Computed values

1. Si_C defect near the SiO2/4H-SiC(11-20) interface after nitridation of the SiO2, 4-fold Si-coordinated site in 4H-SiC, 6.8 Å away from interface 2: HISS (remark: one site in one model; shallow levels aren't counted) most stable defect charge state at the valence-band edge of 4H-SiC 1 e, stable charge q for a Fermi energy at the 4H-SiC conduction-band edge 0.00 e